Calculated properties

r2SCAN+rVV10 run on fluorinated monoclinic ZrO₂(1̄11) surface at a F coverage of 18.0 nm⁻², reaction Zr(C2H5)2* + 2 F* → Zr vacancy + ZrF2(C2H5)2(g) at a top Zr atom (originally bonded to 6 F; already out on the surface, 6.4 Å from its lattice site), rebuilt surface structure, A_cell = 1.33 nm² (remark: not checked against measurements; the surface has many rebuilt forms, and lower ones may exist; the surface is metastable, as it has a lower form) finished: etch product desorption energy = 2.54 eV
r2SCAN run on amorphous phase of In-Ga-Zn-O with 1:1:2 cation stoichiometry, O atom (bonded to 2 Ga and 1 Zn; to 2 Ga without the defect; 2.87 Å from the defect) at an O vacancy with one H 4.8 Å away (charge -1; as H on metal; the missing O was bonded to 1 In and 2 Zn; the metals nearest to the vacant site are In at 1.4 Å, Zn at 2.0 Å, Zn at 2.5 Å, Zn at 3.1 Å and Zn at 3.3 Å) (remark: not checked against measurements; a learned potential made the glass; metals trap two of the electrons, and in HSE06 such forms are almost never as stable as charge +1; without the cell's charged background, about 0.2 eV higher per unit of positive charge; with the core hole its sign may differ) finished: O 1s binding energy shift in the initial-state approximation, relative to the O mean in the pristine film = -0.18 eV, initial-state oxygen 1s core-electron binding energy minus that of the same atom without the defect = 0.26 eV
rev-vdW-DF2 run on reaction Co(Me-amd)2* → Co(CH3NC(CH3)NCH2)(Me-amd)* + H* on Co/Si-terminated CoSi(100) precovered with 10.2 H per nm², 1.56 nm² cell, Me-amd: N,N'-dimethylacetamidinate (remark: this method missed its lab check on clean surfaces' barriers; the barrier may be far too high, as the path may not begin at the reactant's lowest pose; the clean surface was searched harder than the layer; it binds differently on the clean surface) finished: transition-state energy relative to that on the clean surface, both referenced to the gas phase = 2.78 eV
r2SCAN + transition-state theory run on interstitial N₂ molecule in a-GaZnO with Ga:Zn = 1:1, void-adjacent site average (remark: a learned potential made the glass; not checked against measurements; a lower hop is often missed; one hop doesn't show how mobile it is) finished: log₁₀(k/s⁻¹) of the lowest-barrier N₂ migration hop at 100 °C, q = 0 = -7.9, log₁₀(k/s⁻¹) of the lowest-barrier N₂ migration hop at 250 °C, q = 0 = -2.1, log₁₀(k/s⁻¹) of the lowest-barrier N₂ migration hop at 400 °C, q = 0 = 1.1
HSE06 on r2SCAN geometries run on amorphous phase of In-Ga-Zn-O with 2:1:2 cation stoichiometry, O atom (bonded to 2 In, 1 Ga and 1 Zn; 3.59 Å from the defect) at an O vacancy (charge +2; the missing O was bonded to 2 In, 1 Ga and 1 Zn; nearest metals Ga at 1.6 Å, Zn at 2.1 Å, In at 2.6 Å, In at 2.8 Å and Zn at 3.4 Å) (remark: such values missed their lab check; a learned potential made the glass) finished: oxygen-17 quadrupolar coupling C_Q = 2.69 MHz
HSE06 run on single N-for-O substitution in an amorphous oxide with cation composition In:Ga:Zn = 1:4:1, mean across sites (remark: a learned potential made the glass; not checked against measurements, and a related check on crystals missed; a single hole may be bound too weakly) finished: effective two-electron correlation energy (U_eff) = -0.01 eV
DD-r2SCAN run on α-Al2O3 in R-3c, Ge on Al's site next to Ge on Al's site, in its lowest form at each charge (remark: not checked against measurements) finished: relaxation volume ΔV_rel of the 0 charge state = 12.4 Å^3, biaxial strain coefficient of the formation energy, (001) plane, tensile strain positive, charge state q = 0 = -409 meV/%, slope of defect formation energy vs. axial tensile strain, uniaxial stress in the [100] direction, q = 0 = -144 meV/%
DD-PBE0 on HSE06 geometries run on BN in No. 216, Fe_B, charge 0, spin 5/2, about Td symmetry, nucleus: N with 4 B at 1.54 to 1.57 Å, 3.98 Å from the atom with the most spin, mean of 12 alike finished: isotropic ¹⁴N hfcc = 0.82 MHz, ¹⁴N dipolar HFCC A_dip (A∥ = A_iso + 2A_dip) = 0.21 MHz, ¹⁴N NQCC = -0.34 MHz, atomic spin population (Voronoi partitioning) = 0.011 electrons
ωB97M-V/C-PCM//B3LYP-D4 run on the aqueous cleavage of the Si-N bond of SiCl(OH)2-NHSiH3 (a cluster model of nitride with leftover Cl) by HO2⁻ (keeping its O-O bond), 3 further explicit waters, etchant at 1 mol/L, associative path (remark: this method missed its lab check; ωB97M-V's Si-N barriers are far below those from measured etch rates) finished: free energy of activation ΔG_act (25 °C, max. rise from reactants or any prior minimum) = 67.6 kJ mol⁻¹, log₁₀(k_TST/s⁻¹) per bond (25 °C, [etchant] = 1 M) = 1.0
transition-state theory on r2SCAN+rVV10 run on bare Nb(110), etch step CH3F(g) → CH3 (on 3 Nb) + F (on 3 Nb) (CH3F breaking its C-F bond), 1.23 nm² cell (remark: not checked against measurements) finished: base-10 logarithm of the forward rate per unoccupied site in s⁻¹, from the gas at 1 Torr, 25 °C = 4.2, base-10 logarithm of the forward rate per unoccupied site in s⁻¹, from the gas at 1 Torr, 250 °C = 3.9, base-10 logarithm of the forward rate per unoccupied site in s⁻¹, from the gas at 1 Torr, 600 °C = 4.0, log10 k (k in s⁻¹) at 25 °C, starting from the adsorbed state = 7.4, log10 k (k in s⁻¹) at 250 °C, starting from the adsorbed state = 9.7, log10 k (k in s⁻¹) at 600 °C, starting from the adsorbed state = 11.1
r2SCAN run on amorphous indium-gallium oxide (1:1 In:Ga), O atom (bonded to 3 In and 1 Ga; 3.98 Å from the defect) at interstitial H (charge +1; as a hydroxyl; nearest metals In at 2.7 Å, In at 2.7 Å, In at 2.8 Å, Ga at 3.0 Å and Ga at 3.4 Å) (remark: not checked against measurements; a learned potential made the glass; without the cell's charged background, about 0.2 eV higher per unit of positive charge; with the core hole its sign may differ) finished: O 1s binding energy shift in the initial-state approximation, relative to the O mean in the pristine film = 0.44 eV, initial-state oxygen 1s core-electron binding energy minus that of the same atom without the defect = 0.07 eV
optB88-vdW//rev-vdW-DF2 run on the reaction SiH3CH3* → CH3* + SiH3* on Ru/Si-terminated CsCl-type RuSi(110) precovered with 6.2 CO per nm², 0.97 nm² cell (remark: not checked against measurements; it may split as it lands; the surface itself rearranges) finished: reaction energy relative to isolated adsorbed species, without coadsorbate interactions = 0.00 eV
HSE06 run on 4H-SiC in P63mc, P on Si's site next to Ti on Si's site, 4H polytype, charge 0, spin 1/2, on the quasi-cubic site of Si and the quasi-cubic site of Si, about C1 symmetry, nucleus: Si with 4 C at 1.84 to 1.91 Å, 3.02 Å from the atom with the most spin finished: atomic spin population (Voronoi partitioning) = 0.008 electrons, spin-up minus spin-down s occupation in the atom's PAW sphere = 0.004 electrons, p-projected spin magnetization within the atom's PAW sphere = 0.002 electrons, integrated d spin density inside the atomic PAW sphere = 0.002 electrons
CCSD(T)//ωB97X-D3(BJ) run on gas-phase dissociative electron attachment e⁻ + TaCl4(OMe) → TaCl3(OMe) + Cl⁻ (remark: not checked against measurements) finished: thermodynamic threshold energy at 0 K = 0.39 eV
PBEsol run on perovskite superlattice with SrTiO₃ and SrHfO₃ layered parallel to the (110) plane, 2:2 layering, zero stress, Pc, pc axes labelled a ≤ b (remark: not checked against measurements; omits the quantum motion that keeps real SrTiO3 non-polar) finished: average Ti polar off-centering along a = 0.006 Å, mean polar displacement Δ_Ti along b = 0.006 Å, average polar displacement of Ti along c = 0.150 Å
LC-ωPBE-D3(BJ)/SMD//B3LYP-D4 run on Ge-O bond-breaking reaction in aqueous etching of Ge silicate by the F⁻ ion (cluster model GeF₃-OSi(OH)₃), 3 additional explicit H₂O, etchant at 1 mol L⁻¹, associative reaction path (remark: this method missed its lab check) finished: free energy of the Ge–O bond-breaking transition state TS4 relative to the isolated reactants at 25 °C = -41.8 kJ mol⁻¹, free energy of the product complex with respect to the isolated reactants at 25 °C = -72.4 kJ mol⁻¹
r2SCAN+rVV10 run on initially bare Au(111), after adsorbing 3.4 Cl per nm², 0.87 nm² cell (remark: this method missed its lab check on level shifts) finished: electronic work function = 5.81 eV, ΔWF vs. unmodified surface = 0.54 eV
r2SCAN on HSE06 geometries run on monoclinic HfO₂ in No. 14, N_O–Sn_Hf complex, charge +2, spin 1/2, on the O site with 3 Hf at a mean 2.08 Å, about C1 symmetry, nucleus: N with 1 O at 1.39 Å and 2 Hf at 2.14 to 2.24 Å, part of the defect and with the most spin finished: ¹⁴N NQCC = -7.14 MHz, atomic spin population (Voronoi partitioning) = 0.767 electrons
rev-vdW-DF2 run on ZrCl3 adsorbed on Al-terminated D023-ZrAl3(110) finished: ΔZPE of adsorption = 0.02 eV, Bader charge on the adsorbate (net) = -0.87 e, adsorption-induced work function change at a coverage of one adsorbate per 1.47 nm² = 0.15 eV, highest unscaled harmonic adsorbate frequency ω_max = 316 cm-1
HISS run on O-vacancy defect near the interface between HfSiO₄ and Si(001), interface 1: HfSiO₄/top Si(001) face, depth into amorphous HfSiO₄: 4.0 Å, site coordination: 2 Hf + 1 Si (remark: one site in one model; includes a wider rearrangement of the stack; a nearby site is lower; a lower state of another sort isn't counted; the defect moves or rebonds away from this site; not converged with the cell's size; a lower structure may be missing; the same calculation in HSE06 missed its lab check) finished: energy of the +2/+1 charge transition level above the valence-band maximum of silicon = 0.86 eV
RPBE ΔSCF on r2SCAN+rVV10 geometries run on bare Ru(0001) slab, C atom (bonded to 3 H and B, and to Ru of the surface; one of 3 alike) of intact adsorbed BMe3, areal coverage of 0.99 per square nanometer (remark: its lab check passed, but had no case like this) finished: C 1s binding energy (referenced to the Fermi level, calibrated to one measured line) = 283.71 eV
LDA run on a bilayer of α-In2Se3-type Al2Te3 (fourfold side down) on α-In2Se3-type Al2Te3 (fourfold side up) sliding from AcBbA BcCaB to AcBbA CaAbC stacking, sites lettered from the bottom, anions in capitals (remark: not checked against measurements) finished: shear domain wall energy (Frenkel-Kontorova model) = 0.731 eV/nm, γ_DW (tensile, Frenkel-Kontorova) = 1.274 eV/nm, tensile domain wall width (Frenkel-Kontorova model) = 6.98 nm
HSE06 ΔSCF on r2SCAN+rVV10 geometries run on pristine GaN(101̄0), surface N atom (bonded to H and 3 Ga; level with the adsorbate-free surface's top heavy atom) beside reacted hexafluoroacetylacetone (enol) (split into C5HF6O2 (on Ga and N) and H (on N)), areal coverage of 1.01 per square nanometer (remark: its lab check passed, but had no case like this; other products may be lower) finished: BE(N 1s) relative to E_vac of the surface prior to adsorption (single-line experimental calibration) = 403.07 eV, N 1s core-level shift with respect to the substrate line = 1.28 eV
r2SCAN run on amorphous indium-zinc oxide (1:2 In:Zn), O atom (bonded to 3 In and 1 Zn at 2.05 to 2.28 Å), defect-free, melt-quenched sample 6 (remark: such values missed their lab check; a learned potential made the glass) finished: oxygen-17 quadrupolar coupling C_Q = -2.77 MHz, EFG asymmetry parameter η = 0.82
rev-vdW-DF2 run on reaction Sc(Me-amd)3* → Sc(CH3NC(CH3)NCH2)(Me-amd)2* + H* on Al/Sc-terminated Al3Sc(111) precovered with 15.3 Al per nm², 2.03 nm² cell, Me-amd: N,N'-dimethylacetamidinate (remark: this method missed its lab check on clean surfaces' barriers; the surface itself rearranges; the layer rearranges into a higher form than its reference, and a lower one may exist) finished: forward barrier E_a,fwd, referenced to the adsorbed reactant = 1.60 eV, E_a,app (from the gas-phase reactant) = -1.49 eV
PBEsol ΔSCF on r2SCAN+rVV10 geometries run on chlorinated rutile TiO2(110), with 2.6 terminal Cl and 2.6 bridging Cl per nm², surface Ti atom (bonded to 5 O, and to O of the adsorbate; 2.5 Å below the adsorbate-free surface's top heavy atom) beside intact adsorbed HCOOH, coverage 0.87 per nm² (remark: its lab check passed, but had no case like this; the substrate's Ti line converged slowly; less sure, as electrons probably drifted into a level that the hole pulls down; less sure for a transition metal in a compound) finished: Ti 2p3/2 core-level shift with respect to the substrate line = 0.18 eV
PBEsol run on perovskite NaTaO3, (001) film at +2% biaxial strain, space group Cm, pseudocubic axes a ≤ b, single domain at 0 K and fixed strain (remark: the same calculation in r2SCAN+rVV10 missed its lab check; the cell is polar, so this may be a frozen ferroelectric's response; the soft mode is very sensitive to the pseudopotentials) finished: large-signal out-of-plane permittivity over ±1 MV/cm = 80.4, out-of-plane induced polarization at 1 MV/cm = 7.03 μC/cm², energy stored per unit volume at a through-thickness field of 1 MV/cm = 3.44 J/cm³
PBE0-D3(BJ)//ωB97X-D3(BJ) run on the reactant complex of the gas-phase oxidative addition Ru(tmm)(CO)2 + PH3 → RuH(PH2)(tmm)(CO)2, singlet; tmm: trimethylenemethane (remark: not checked against measurements) finished: ΔH_298 with respect to the isolated reactants = -173.4 kJ mol⁻¹
r2SCAN+rVV10 run on bare Mo(110), C atom (bonded to 3 H and O; one of 3 alike) of intact adsorbed SiPh(OMe)3, coverage 0.65 per nm² finished: r(C-H) = 1.09 Å, r(C-O) = 1.45 Å, height h above the top non-H atom of the adsorbate-free slab = 3.2 Å
PBE0-D3(BJ)//ωB97X-D3(BJ) run on gaseous Mo(NH3), name: amminemolybdenum (remark: not checked against measurements) finished: negative-ion vertical detachment energy (ion made up of loosely held fragments) = 0.54 eV
RPBE on r2SCAN geometries run on GaInAs₂, recoiling As atom, zinc blende, CuAu-type order, NN shell 2 Ga + 2 In, N = 144 atoms, 0 K, recoil at ~3° to [11̄1̄] and 66° to the nearest bond, impact parameter 2.3 Å w.r.t. the As atom 3.7 Å ahead, one trajectory, E_recoil = 10.9 eV (remark: not checked against measurements) finished: excess potential energy ΔE_pot over the pristine lattice at the trajectory's highest-energy snapshot = 8.24 eV
TASK on r2SCAN geometries run on heavily doped ZnSe (F-43m) with 3.12% substitution of Se by N ([N] = 6.9×10²⁰ cm⁻³), neutral dopants arranged periodically, fixed undoped r2SCAN cell, without spin-orbit interaction (remark: the same calculation in HSE06 missed its lab check) finished: Moss–Burstein shift from rigid-band doping of the pure host to the same hole concentration = 0.273 eV, hole optical mass from rigid-band filling of the pure host to the same carrier concentration = 0.694 m₀, rigid-band unscreened plasma energy of the pristine host at equal hole density = 1.17 eV